According to PBE+D3(BJ), BiInSe in P3m1 (+1.6% (0001) biaxial strain, out-of-plane dimension fixed) has an average DOS within approximately ±0.4 eV of the Fermi level of 0.534 states/eV per atom. At the DFT (PBEsol) level, Ga6PNAs3Sb in Cm (+1% biaxial strain in the (010) plane, other dimensions held) shows an average DOS within approximately ±0.4 eV of the Fermi level of 0.091 states/eV per atom. At the DFT-LDA level, Ti8C5 in R-3m (-2.25% (0001) biaxial strain, out-of-plane dimension fixed) shows an average DOS within approximately ±0.4 eV of the Fermi level of 0.504 states/eV per atom. According to DFT (PBEsol), Fe3C in Pnma (-0.8% biaxial strain in the (001) plane) has an average DOS within approximately ±0.4 eV of the Fermi level of 0.989 states/eV per atom, a DOS spin polarization near EF of -4.56 %, a maximum spin magnetic moment on a single atom of 1.793 μB, a strain energy of 1.523 meV/atom and a mean in-plane stress σ∥ (positive = tensile) of -2.997 GPa.